DFT results

compound	space group	case	method	remark	result
amorphous Al₂O₃ surface at a coverage of 7.2 OH per nm²	-	surface Al atom (bonded to 5 O, and to N of the adsorbate; 1.8 Å below the adsorbate-free surface's top heavy atom) beside intact adsorbed W(NtBu)2(NMe2)2, surface concentration Γ = 0.45 nm⁻²	r²SCAN on r²SCAN+rVV10 geometries	one small patch, and a learned potential made the glass; the surface is metastable, as it has a lower form; at best metastable, as a reacted form is lower	net Bader charge of the aluminum atom in the ground state 2.50 e; final-state partial charge on Al from Bader analysis, including the charge of the core hole 2.91 e
TaN	P6̄2m, #189	Al dopant on a N site (AlN)	r²SCAN	-	partial charge on aluminum from Bader analysis 1.41 e; atomic magnetic moment of aluminum 0 μ_B; defect relaxation volume 14.6 Å^3; nearest Al–Ta separation 2.29 Å; nearest Al–N separation 2.84 Å
bare AlN (101̄0) substrate	-	surface Al atom (bonded to H and 3 N; 0.1 Å above the adsorbate-free surface's top heavy atom; one of 2 alike) beside reacted Si2H6 (split into H4Si2 (on N) and 2 × H (on Al)), surface concentration Γ = 1.08 nm⁻²	r²SCAN on r²SCAN+rVV10 geometries	other products may be lower	net Bader charge of the aluminum atom in the ground state 2.35 e; final-state partial charge on Al from Bader analysis, including the charge of the core hole 2.53 e
adsorbate-free Al (111) facet	-	surface Al atom (bonded to H and 6 Al; 0.3 Å above the adsorbate-free surface's top heavy atom) beside the adsorbed product of the step SiH3* → SiH2* + H* (earlier: SiH4 dissociates at its bond to H), surface concentration Γ = 0.91 nm⁻²	r²SCAN on r²SCAN+rVV10 geometries	the product may have lower forms	net Bader charge of the aluminum atom in the ground state 0.92 e; final-state partial charge on Al from Bader analysis, including the charge of the core hole -0.47 e